crystal  case  theory  remark  result
(0001)-oriented β-Si3N4 with 6.0 NH2 and 6.0 NH surface species per nm²  band of the symmetric N-H stretch of hydrogen-bonded NH2 bonded to Hf and Si (one mode per cell) at the reacting site after the step N-H* + HfCl4 → N-HfCl3* + HCl, supercell cross-section 1.5 nm²  rev-vdW-DF2  not checked against measurements; the product may have lower forms  infrared intensity per cell for polarization perpendicular to the surface 9.8 km/mol
α-cristobalite SiO2(101) with 4.9 single silanols per nm²  band of the bend of OH bonded to Si (mixed with the Si-O stretch of O bonded to Hf and Si; one mode per cell) at the reacting site after the step O-Hf(OMe)3* → O-HfH(OMe)2* + H2C=O (earlier: Hf(OMe)4 monomer binds at O-H and loses OMe as MeOH), 1.6 nm² cell  r2SCAN+rVV10  not checked against measurements; the product may have lower forms  infrared intensity per cell for polarization perpendicular to the surface 240 km/mol
otherwise H-terminated Si(110)  band of the bend of SiH bonded to three Si (4 modes per cell) beside the reacting site before the step Ge2H6(g) → GeH3* + GeH3* (at two bonded surface atoms (bare Si and bare Ge)), supercell cross-section 1.3 nm²  PBEsol  not checked against measurements; rough, from few k-points  per-cell infrared absorption intensity summed over x and y in the surface plane 1100 km/mol
amorphous InGaZnO4 with a surface OH density of 6.9 nm⁻²  band of the torsion of OH bonded to Ga (one mode per cell) at the reacting site before the step O-H* + HfCl4 → O-HfCl3* + HCl, supercell cross-section 1.2 nm²  PBEsol  not checked against measurements; one small patch, and a learned potential made the glass  infrared intensity per cell for polarization perpendicular to the surface 0.3 km/mol
bare Ru(0001) surface  band of the in-plane vibration of H bonded to three Ru (the lower in wavenumber of 2 such; one mode per cell) at the reacting site after the step SiHMe3 → SiMe3* + H*, supercell cross-section 1.0 nm²  rev-vdW-DF2  not checked against measurements; the product may have lower forms  infrared intensity per cell for polarization perpendicular to the surface 0.3 km/mol